Simulation summary

We ran r²SCAN+U on KNiP3O9 in R3 and found that its mean on-site interatomic force constant (IFC) for K is 37 N/m, its mean on-site interatomic force constant (IFC) for Ni is 203 N/m, its mean on-site interatomic force constant (IFC) for P is 1036 N/m and its mean on-site interatomic force constant (IFC) for O is 390 N/m.
We ran r²SCAN on GdPS in Pnma and found that its mean on-site interatomic force constant (IFC) for Gd is 134 N/m, its mean on-site interatomic force constant (IFC) for P is 152 N/m and its mean on-site interatomic force constant (IFC) for S is 120 N/m.
When Pd5Se8 in F-43m is calculated with r²SCAN, the mean on-site interatomic force constant (IFC) for Pd is 188 N/m and the mean on-site interatomic force constant (IFC) for Se is 125 N/m.
We ran r²SCAN+U on Ca4MnO5 in I4/m and found that its mean on-site interatomic force constant (IFC) for Ca is 160 N/m, its mean on-site interatomic force constant (IFC) for Mn is 91 N/m and its mean on-site interatomic force constant (IFC) for O is 123 N/m.